* monoclinic Al<sub>5</sub>As<sub>6</sub>Ga<sub>3</sub>Sb<sub>2</sub> in Cm: r2SCAN meta-GGA hole mass (harmonic mean over directions) 0.234 m_e, energy of mixing from Ga4As3Sb and Al4As3Sb in the Pm structure 7.864 meV/atom
* FeGe5N6O3 in P1, middle pair: PET-OMat-S (machine-learned potential) interaction energy of the pair (negative for attraction) 0.736 eV
* Ruddlesden–Popper NaNdO<sub>4</sub>Ti in P4/nmm: TASK largest spin moment on one atom 2.880 μB
* CuMnZrS4 in Imma, As substituting for S (next to 1 Cu, 1 Mn and 2 Zr), 1 in 16: HSE06 hybrid DFT (remark: doubtful: it includes the strain energy of another functional's geometry) substitution energy 2.13 eV
* rhombohedral CaHSbZn in R3m, Sn-for-Sb substitution, 1 out of 8: r2SCAN meta-GGA substitution energy 1.20 eV
* MgLa9Sn2 in P4/mmm, neutral La interstitial, 24-atom cell: r2SCAN+SOC density of states within about 0.4 eV of the Fermi level 1.093 states/eV per atom
* δ-Ga<sub>3</sub>Ni<sub>5</sub>: r2SCAN meta-GGA density of states within about 0.4 eV of the Fermi level 0.452 states/eV per atom
* orthorhombic Al<sub>4</sub>CuPdSc<sub>2</sub> in Amm2, Ti-for-Sc substitution (next to 10 Al and 3 Cu), 1 out of 8: r2SCAN meta-GGA density of states within about 0.4 eV of the Fermi level 0.363 states/eV per atom
* orthorhombic BaCl<sub>2</sub>O<sub>6</sub> in Fdd2, S-for-Cl substitution, 1 out of 8: DFT (PBEsol) net spin moment of the cell 1 μB, largest spin moment on one atom 0.145 μB
* rhombohedral Cu<sub>2</sub>Ni<sub>3</sub>Ru<sub>2</sub> (11-20) surface in R3m, 5.2-Å-thick slab: MACE-MPA-0 (machine-learned potential) surface energy 2.10 J/m²
* cubic CoHfRuZr in F-43m: DFT (PBEsol) bulk modulus 180 GPa
* monoclinic GeSSe<sub>7</sub>Sn<sub>3</sub> in Cm, isolated sheet, 2-layer stack: HSE06+D3 cleavage energy 0.22 J/m²
* rhombohedral Al<sub>2</sub>Ga<sub>3</sub>In<sub>2</sub>P<sub>7</sub> in R3m, Ge-for-Al substitution (site 1 of 2), 16.7% Ge-doped: r2SCAN meta-GGA (remark: doubtful) calculated widest gap near the Fermi level 0.727 eV
* monoclinic Pb<sub>5</sub>S<sub>3</sub>Se<sub>3</sub>Sn in Pm, neutral Sn on the Se site (site 3 of 3), 24-atom simulation cell: r2SCAN meta-GGA mean outward shift of the defect site's first shell of neighbours -0.007 Å, largest shift of a host atom 0.655 Å
* 2H-CuAlO2 in P63/mmc, Ti substituting for Al, 1 in 18: HSE06 hybrid DFT (remark: doubtful) calculated widest gap near the Fermi level 2.339 eV
* monoclinic HfO<sub>4</sub>V (100) surface in C2/m, 18.1-Å-thick slab: vdW-DF-cx electron affinity 3.95 eV
* tetragonal CoPd<sub>3</sub> in I4/mmm, Pt-for-Pd substitution (site 2 of 2), 1 out of 24: DFT (PBEsol) density of states within about 0.4 eV of the Fermi level 1.291 states/eV per atom, spin polarisation near the Fermi level -49.49 %, net spin moment of the cell 22.97 μB, largest spin moment on one atom 2.084 μB
* cubic NiV<sub>3</sub> in Pm-3n, Sb-for-Ni substitution, 25% Sb-doped: LDA (VWN) density of states within about 0.4 eV of the Fermi level 1.422 states/eV per atom
* Ge3As2P in C2/m, sheet, 1 layer: PBEsol+D3(BJ) calculated smallest direct gap 1.710 eV
* rhombohedral BaIn<sub>2</sub>Ir (11-20) surface in R3m, 7.0-Å-thick slab: HSE06 hybrid DFT density of states within about 0.2 eV of the Fermi level 0.324 states/eV per atom
* ZrTiSe4 in P2/m, As substituting for Se (next to 1 Ti and 2 Zr), 1 in 16: HSE06+D3(BJ) density of states within about 0.4 eV of the Fermi level 0.179 states/eV per atom
* tetragonal F<sub>2</sub>OPb<sub>2</sub> (100) surface in P4<sub>2</sub>/nmc, 16.3-Å-thick slab: HSE06 hybrid DFT calculated smallest direct gap 4.329 eV
* rhombohedral Au<sub>3</sub>Ca<sub>4</sub>Rh (10-10) surface in R-3m, 5.7-Å-thick slab: HSE06 hybrid DFT (remark: doubtful: it includes the strain energy of another functional's geometry) surface energy 0.70 J/m²
* tetragonal CaPtRuSi<sub>2</sub> in I-4m2, Al-for-Si substitution, 1 out of 10: DFT (PBEsol) substitution energy 0.64 eV
* tetragonal ordered LiBr<sub>0.5</sub>I<sub>0.5</sub> in I-42d: HSE06 hybrid DFT calculated band gap 5.45 eV
* D03 Fe<sub>3</sub>Ga, As-for-Fe substitution (next to 4 Fe and 4 Ga), 1 out of 24: r2SCAN meta-GGA density of states within about 0.4 eV of the Fermi level 0.659 states/eV per atom, spin polarisation near the Fermi level -52.67 %, largest spin moment on one atom 2.761 μB
* rhombohedral MoO<sub>6</sub>Sr<sub>3</sub> in R-3, neutral Sr self-interstitial, vs. pure elements, 40 atoms/cell: r2SCAN meta-GGA formation energy 0.22 eV
* V3Co7 in C2/m: r2SCAN meta-GGA volume 10.7 Å³ per atom
* Y6Cu2ZnAg3 in I4mm: DFT (PBEsol) (remark: doubtful: the k-mesh, or the interpolation on it, may be too coarse) energy of mixing from Y3CuZn2 and Y3CuAg2 in the P4/mmm structure 1.808 meV/atom
* hexagonal Cu<sub>2</sub>In<sub>3</sub>Y<sub>3</sub> (10-10) surface in P-62m, 12.9-Å-thick slab: r2SCAN meta-GGA mean distance to the nearest neighbour 2.842 Å, distance between the film's outermost nuclei 11.36 Å, shortest distance between two atoms 2.702 Å
* monoclinic Ag<sub>5</sub>La<sub>3</sub>Zn<sub>6</sub> in C2/m, neutral Zn monovacancy (8-fold site), vs. pure elements, 28 atoms/cell: SevenNet-0 (machine-learned potential) formation energy 0.81 eV
* orthorhombic CuK<sub>2</sub>NbSe<sub>4</sub> (010) surface in Fddd, 10.0-Å-thick slab: BEEF-vdW calculated smallest direct gap 1.166 eV